Calculated properties

polar o-HfO2 with 18.8% of the cations replaced by Eu and 4.69% of the O sites left vacant as compensation, fully relaxed (zero stress), one Hf26Eu6O61 SQS realization, single ferroelectric domain, Voigt axes 1 ∥ long lattice vector and 3 ∥ P counted from fluorite
functional: LDA
remark: not checked against measurements; the polar phase is strongly distorted; a more distorted form of the stress-free polar phase is lower
piezoelectric tensor component e31: -0.03 C m⁻²
piezoelectric tensor component e32: -0.77 C m⁻²
piezoelectric tensor component e15: 0.21 C m⁻²
piezoelectric tensor component e24: 0.55 C m⁻²

polar o-ZrO2 with 6.25% of the cations replaced by Nd and 1.56% of the O sites left vacant as compensation, (111)-oriented film, ε = -2% (biaxial), one Zr30Nd2O63 special quasirandom structure, monodomain, x1 along the long cell axis, x3 along P referenced to fluorite
functional: LDA
remark: not checked against measurements
piezoelectric tensor component e31: 5.85 C m⁻²
piezoelectric tensor component e32: -1.76 C m⁻²
piezoelectric tensor component e15: 0.41 C m⁻²
piezoelectric tensor component e24: 1.26 C m⁻²